DFT results

Q: What does r2SCAN meta-GGA give for the F–F solute pair (both atoms on Cu lattice sites) in copper (Cu) [Fm-3m] (supercell of 108 sites, pair distance 2.53 Å, ideal sites 3.57 Å apart, 4 shared host neighbours)?
A: The relaxation volume change ΔV_rel on pairing is 0.4 Å3, the max. displacement of a matrix atom is 0.09 angstrom, the Bader charge on F is -0.76 e, the minimum F-Cu distance is 2.21 angstrom and the F off-site displacement is 0.53 angstrom.